First-principles data

| formula | system | method | remark | activation energy for molecular desorption from the Arrhenius equation at 250 °C [eV] | log10 of the pre-exponential factor for molecular desorption in s⁻¹ at 250 °C | log10 k_des (k_des in s⁻¹) for desorption of the intact molecule at 150 °C | log10 k_des (k_des in s⁻¹) for desorption of the intact molecule at 250 °C |
|---|---|---|---|---|---|---|---|
| (110) face of tungsten with a half monolayer of atomic oxygen adsorbed in threefold hollow positions (2×1 periodicity) | bis(ethylcyclopentadienyl)ruthenium adsorbed on a full inhibitor layer of butanethiol (bound by BuSH → C4H9S* + ½ H2; 5.3 per nm²), 1.70 nm² cell | transition-state theory on r2SCAN+rVV10 | not checked against measurements; with estimated vibrations | 0.54 | 18.2 | 11.8 | 13.0 |